DFT results

The reaction O-GaCl2* + H2O → O-GaCl(OH)* + HCl (co-reactant's ligand exchange; following O-H* + GaCl3 → O-GaCl2* + HCl; the grafted Ga is bonded to one O and one OH of the surface) on amorphous InGaZnO4 with 6.9 OH per nm² (1.16 nm² cell) was studied in RPBE//r²SCAN+rVV10 (remark: not checked against measurements; one patch of a glass that a learned potential made), where its binding energy of the reactant to the surface (negative if bound) equals -0.22 eV, its ΔE from infinitely separated reactants to infinitely separated products equals 0.66 eV, its energy of the separated products relative to the separated reactants for the best site identified equals 0.53 eV, its reaction energy from isolated reactants to adsorbed products (before desorption) equals 0.67 eV and its desorption energy of the gas-phase product equals -0.01 eV. Within DD-r²SCAN, Nb on Si's site in alpha-quartz SiO2 [P3221] (net spin 2 μB at charge -1 and 1 μB at charge -2) (remark: one vibration describes it poorly; from an extrapolated curve; such values missed their lab check) is found to have a Huang–Rhys factor on the q = -2 potential energy surface, starting from the q = -1 structure of 90. Within transition-state theory on rev-vdW-DF2//r²SCAN+rVV10, the reaction HfCp(NMe2)3 → C11H22HfN3* + H* (by C-H scission; HfCp(NMe2)3 = (cyclopentadienyl)tris(dimethylamido)hafnium) at a full inhibitor layer of diethyl sulfide (bound by Et2S → C2H5S* + C2H5*; 2.5 per nm²), less one molecule per cell, on bare ruthenium(0001) (1.57 nm² cell, gas at 10 Pa) (remark: not checked against measurements; with estimated vibrations) is found to have an Arrhenius activation energy Ea with the adsorbed state as initial state, T = 250 °C of 0.75 eV, a log10(k/s⁻¹) from the adsorbed state at 250 °C of 5.9, a log10 of the reverse rate constant in s⁻¹ at 250 °C of 6.3 and a lg of the reactive collision probability at the surface at 250 °C of -2.7. Within DFT (PBEsol), the band of the antisymmetric C-H stretch of CH3 bonded to Si (2 modes per cell) at the reacting site after the step SiH3CH3(g) → SiH2CH3* + H* (at an adatom and the nearest rest atom (bare Si and bare Si)) on clean Si(111)-2×2 with adatoms (1.5 nm² cell) (remark: the product may have lower forms) is found to have an intensity-weighted band centre (harmonic) of 3034 cm^-1. Within RPBE-D3//r²SCAN+rVV10, aniline adsorbed on bare monoclinic HfO2(001) (coverage 0.95 per nm², intact) (remark: the surface is metastable, as it has a lower form) is found to have an Ead (negative values indicate attraction to the surface) of -1.34 eV.